Calculated properties

SnHfO4 (100) (space group C2/m), 10.5 Å film / PBE / E_vac − E_CBM 4.33 eV